Task: estimate the DFT (r2SCAN) result for TiAu4Ag in C2/m (remark: doubtful: the cells may differ in a second way, such as a distortion that only some of them made, so their differences needn't come from the stated change).
Answer: DOS within ~0.2 eV of EF 0.586 states/eV per atom, isotropically averaged Drude plasma energy 4.428 eV and (ρλ)_avg over directions 13.26 10⁻¹⁶ Ω m²

Task: estimate the DFT-PBEsol result for AsCu3Se4 in P-43m, #215.
Answer: DOS within ~0.2 eV of EF 0.412 states/eV per atom, VRH shear modulus G 20.78 GPa, Young's modulus E in the Hill approximation 56.96 GPa, C11 92.06 GPa, C12 63.65 GPa and C44 26.83 GPa
Experimentally, AsCu3Se4 (I-42m) has a shear modulus of 25.2 GPa (298 K, ultrasound) and a Young's modulus of 70 GPa (298 K).